Simulation summary

MgPt$_{5}$P (#123); r²SCAN; formation energy: -0.6 eV atom⁻¹
ScRhZn$_{4}$ (#216), ε_[001] = -1.2%, uniaxial; HSE06; theoretical energy band gap: 0.5 eV
Sr$_{4}$Mn$_{4}$Sn$_{3}$Ge (#107); MACE-MPA-0 (machine-learned potential) (remark: not the ground state); atomic volume: 27 Å3/atom
CdBe$_{4}$S$_{2}$Se$_{3}$ (#160); PBEsol; static k value: 8